When F6K2Th in Immm, No. 71 is calculated with DFT (r2SCAN), the hole effective mass along the b axis is 6.7 m0, the effective mass of holes in the c direction is 15 m0 and the effective hole mass parallel to a is 16 m0.
We ran DFT (r2SCAN) on AuCTi3 in Cmcm, No. 63 and found that its modulus of elasticity in shear is 83.6 GPa, its E-modulus is 215 GPa, its Poisson's ratio is 0.29, its crystallographic density Dx is 8.04 g/cm3, its bulk modulus −V(∂P/∂V) is 167 GPa and its universal anisotropy index A^U is 0.27.
When CuIn2La in I4/mmm, No. 139 is calculated with DFT (r2SCAN) (remark: metallic, and in good metals electrons carry most of the heat), the ratio of bulk modulus to shear modulus is 1.90, the longitudinal sound velocity vL is 3.71 km s⁻¹, the vt is 2.06 km s⁻¹, the average acoustic velocity is 2.30 km s⁻¹, the Debye temp. is 238 K and the minimum lattice contribution to the thermal conductivity is 0.53 W/(m·K).
We ran r2SCAN+rVV10 on AgK2S4V in Fddd, No. 70 and found that its S NQCC (absolute value) is 6.96 MHz and its highest pure quadrupole resonance frequency of sulfur is 4.00 MHz.
When iridium-193 Mössbauer spectra of AlIr2SrZr in I-4m2, No. 119 is calculated with DFT (r2SCAN), the Ir isomer shift relative to Ir metal is 2.07 mm/s.
We ran DFT (r2SCAN) on CuGa2Ir2MnTi2 in P-4m2, No. 115 and found that its largest sphere-integrated spin magnetic moment is 3.45 Bohr magnetons.
We ran r2SCAN+rVV10 on Fr2I6InYb in Fm-3m, No. 225 and found that its net magnetization is 0.00 Bohr magnetons per atom.
We ran DFT (r2SCAN) on Mn2CoPtN in P4/mmm and found that its bulk modulus K is 169 GPa.
We ran DFT (r2SCAN) on ordered Hf0.5Ti0.5Cu in Pmmn, No. 59 and found that its ρλ figure of merit along the worst transport axis is 19.4 ×10⁻¹⁶ Ω m² and its spin polarization of the current is -12 %.
When Al5AuIrLa in Imm2, No. 44 is calculated with DFT (r2SCAN), the per-atom electron population of the occupied Au(5d) states is 9.5, the occupied Au 5d band centre relative to EF is -6.37 eV, the per-atom electron population of the occupied Al(3p) states is 2.1 and the occupied Al 3p band centre relative to EF is -3.80 eV.
We ran hybrid DFT (HSE06) on K2S5Ti2 in C2/c, No. 15 and found that its computed minimum vertical gap between the valence and conduction bands is 2.39 eV and its computed band-gap energy (incl. SOC) is 2.17 eV.
When CdCr4Se8 in F-43m, No. 216 is calculated with DFT (r2SCAN), the EFG Vzz (Cd) is 0.00 ×10²¹ V/m², the EFG Vzz (Cr) is 0.37 ×10²¹ V/m², the Cr quadrupolar asymmetry parameter ηQ is 0.00, the Cr NQCC (absolute value) is 1.33 MHz and the highest pure quadrupole resonance frequency of chromium is 0.663 MHz.
We ran r2SCAN+rVV10 on Ac2S5Sr2 in Cmce, No. 64 and found that its E_form is -2.50 eV per atom.
When HfTi2SnC in P4/mmm is calculated with DFT (r2SCAN), the unscreened Drude ħω_p is 1.75 eV, the lowest plasmon excitation energy is 16.36 eV, the solar absorptance of an opaque sample is 50 %, the daylight transmittance of a 10 nm film is 23 % and the average interband ε₂ between 800 and 2500 nm is 32.
We ran DFT (r2SCAN) on CoGa2Sc in Pnma, No. 62 and found that its per-atom electron population of the occupied Ga(4p) states is 2.4 and its occupied Ga 4p band centre relative to EF is -3.42 eV.
When Br5CsHg2 in P21/m, No. 11 is calculated with r2SCAN+rVV10, the mean net atomic charge of Cs from Bader analysis is 0.87 e, the mean net atomic charge of Hg from Bader analysis is 0.70 e and the mean net atomic charge of Br from Bader analysis is -0.45 e.